Task: estimate the HSE06 result for a (11-20)-oriented AsNaTe2Zr2 surface (space group R-3m, #166) (4.0-Å-thick slab) (remark: doubtful: this k-mesh is coarse for a metal).
Answer: ionization potential 4.29 eV

Q: What does OFR2 give for Mn7P4 (space group P-6m2, #187)?
A: The net magnetization is 1.46 μB/atom.

Q: What does r2SCAN give for neutral H at an interstitial site (H_i) in KInW2O8 (potassium indium double tungstate) (space group P-3m1, #164) (36-atom simulation cell, with respect to the elemental phases) (remark: doubtful: the cell isn't fully relaxed)?
A: The E_f is 1.59 eV.

Q: What does r2SCAN give for neutral antisite Mo on the Cu sublattice (MoCu) (next to 9 Al and 3 W) in Al8Cu2MoW (space group P312, #149) (simulation box of 36 atoms)?
A: The DOS near E_F (about ±0.4 eV) is 0.446 states/eV per atom.

Task: estimate the PBEsol result for a (10-10)-oriented Au2CuNi3Sn6 surface (space group P-31m, #162) (6.1-Å-thick slab).
Answer: surface formation energy 1.09 J/m^2

Task: estimate the HSE06 result for a (11-20)-oriented PPdSr surface (space group P-6m2, #187) (6.1-Å-thick slab).
Answer: calculated energy band gap 0.00 eV

Task: estimate the WC result for Cd2SnO4 (dicadmium stannate) (space group Pbam, #55) (remark: doubtful: it includes the strain energy of another functional's geometry).
Answer: E_form -1.39 eV per atom

Task: estimate the PBEsol result for Cu substituting for Ga in LaGaGe (space group P3m1) (1 in 8).
Answer: calculated HOMO-LUMO gap 0.000 eV

Task: estimate the HSE06 result for a neutral Li interstitial in InGa7Sb8 (space group Pmm2) (32-atom cell).
Answer: calculated widest DOS gap near the Fermi level E_F 0.583 eV and calculated HOMO-LUMO gap 0.000 eV

Task: estimate the PBEsol result for Sr incorporated on the Ca sublattice (SrCa) in AsCaPt (space group P-6m2, #187) (12.5% Sr-doped) (remark: doubtful).
Answer: DOS near E_F (about ±0.4 eV) 0.423 states/eV per atom

Q: What does PBEsol give for the (100) surface of Ba2Cu2O3 (space group C2/m) (6.5 Å film)?
A: The ionization potential is 3.42 eV.

Q: What does HSE06 give for Bi3Ca2 (space group C2/m, #12)?
A: The DOS near E_F (about ±0.2 eV) is 0.374 states/eV per atom.

Task: estimate the r2SCAN result for Rh substituting for V in VPd3 (space group Pm-3m) (1 in 8).
Answer: a 3.882 Å, avg. dopant–NN distance (12 neighbors) 2.765 Å and change in cell volume per atom -0.001 %

Q: What does LDA give for a film with its surfaces parallel to the (10-10) planes of Ru5W (~8 Å thick ({11-20} of the parent hexagonal lattice), outermost Ru replaced by Ir)?
A: The DOS near E_F (about ±0.2 eV) is 1.089 states/eV per atom.

Task: estimate the r²SCAN+rVV10 result for Ge substituting for Sb (site 4 of 6) in In2GaAl3Sb6 (space group Pm) (1 in 24) (remark: doubtful).
Answer: ΔE_sub 0.82 eV

Task: estimate the r2SCAN result for BaCa2Pb (space group Cmcm, #63).
Answer: mass per unit volume 4.336 g cm⁻³, mean NN distance 3.391 Å and mean nearest-neighbour (NN) distance of lead for a coordination number of 9 3.505 Å